H interstitial near the Al$_{2}$O$_{3}$/GaN(0001) interface, defect 1.3 Å deep in GaN from interface 1, gallium face (0001) in contact with Al$_{2}$O$_{3}$, attached to 1 N when its charge is +1 and 1 Ga when it is -1 | HSE06 (remark: one site in one model; a metastable level; the H stays a proton, with its electrons on the stack's own atoms; this method missed its lab check) | energy of the +1/0 transition level relative to the valence-band edge of GaN 3.06 eV | E$_{CBM}$(GaN) − ε(+1/0) 0.15 eV | E(+1/0) − E$_{V}$, with E$_{V}$ of amorphous Al$_{2}$O$_{3}$ 3.47 eV | E$_{CBM}$(a-Al$_{2}$O$_{3}$) − ε(+1/0) 1.97 eV
O vacancy near the SiO$_{2}$/GaN interface, polar faces of GaN, depth 4.8 Å in a-SiO$_{2}$ from interface 2 with the N face (000$\bar{1}$) of GaN, site with 2 Si neighbours | TASK (remark: one site in one model; a nearby site is lower; a lower state of another sort isn't counted; the same calculation in HSE06 missed its lab check) | energy of the +2/0 transition level relative to the valence-band edge of GaN 0.80 eV